CdGa₂SiN₄(12-32) (#148) | r2SCAN (remark: may be polar) | γ_surf: 1.10 J/m2
cuspidine-type Gd₄Ga₂O₉(011) | r2SCAN | γ_surf: 1.11 J/m2
LiCr(TeO₃)₂(01-11) (#143) | r2SCAN+U | γ_surf: 0.79 J/m2
PbPo (Fm-3m), (111) surface | r2SCAN+rVV10 | γ_surf: 0.44 J/m2
Sn2Se3 (R-3), (01-12) surface | r2SCAN (remark: perhaps lowered by a distortion) | γ_surf: 0.12 J/m2
Mn₇Ni₄Al₅(100) (#215) | r2SCAN | γ_surf: 1.83 J/m2
BaSn₄(010) (#63) | r2SCAN | γ_surf: 0.33 J/m2
Na₃Mg₃Sc₃TeSe₈(13-3) (#8) | r2SCAN | γ_surf: 0.50 J/m2
Sc₂VMoC₄(01-12) (#166) | r2SCAN | γ_surf: 1.85 J/m2
BeAl₂SiP₄(100) (#82) | r2SCAN | γ_surf: 1.44 J/m2
Ir₃In₃Ge₄(100) (#229) | r2SCAN | γ_surf: 1.20 J/m2
SrPt₃Ga₆(100) (#11) | r2SCAN | γ_surf: 0.96 J/m2
Sc₂SiBSe(10-12) (#187) | r2SCAN | γ_surf: 1.24 J/m2
Hg₂PoSe(110) (#59) | r2SCAN+rVV10 | γ_surf: 0.04 J/m2
Ba₄ZnGaN₄(116) (#141) | r2SCAN+rVV10 | γ_surf: 0.53 J/m2
Li₂Ba₄SrGa₂P₄H₂S₂(110) (#44) | r2SCAN | γ_surf: 0.78 J/m2